1. regular arsenic-arsenic bond near the interface of Al2O3 with the arsenic-terminated (001) face of In0.5Ga0.5As, 1.2 Å into the In0.5Ga0.5As from interface 2, the lower As-terminated (001) face of In0.5Ga0.5As against Al2O3, total charge 0, reaction: As-As + H2O → As-OH + H-As: RPBE (remark: one path at one site in one model; an end point may not be fully relaxed; the path dips below its start; not checked against measurements) IS energy referenced to the separated reactants, neutral site and gas-phase H2O 0.68 eV